At the PBEsol on HSE06+D3(BJ) geometries level, an O dangling bond (backed by one Si) (charge -1; 0.7 Å into the amorphous SiO2 from the interface; nearest its centre are O at 0.0 Å, Si at 1.5 Å and O at 2.7 Å) in a stack of a-SiO2 on monolayer MoS2 (remark: atoms' shifts narrowly missed their lab check; one small model of the interface) shows an initial-state shift in the 2p binding energy of one sulfur atom caused by the defect centered 3.6 Å away of -0.39 eV, an initial-state shift in the 3d binding energy of one molybdenum atom caused by the defect centered 3.9 Å away of -0.45 eV, an initial-state shift in the 2p binding energy of one silicon atom caused by the defect centered 4.0 Å away of -0.76 eV, an initial-state shift in the 2p binding energy of one silicon atom caused by the defect centered 4.1 Å away of -0.73 eV, an initial-state shift in the 1s binding energy of one oxygen atom caused by the defect centered 4.1 Å away of -0.53 eV and an initial-state shift in the 2p binding energy of one silicon atom caused by the defect centered 4.2 Å away of -0.76 eV.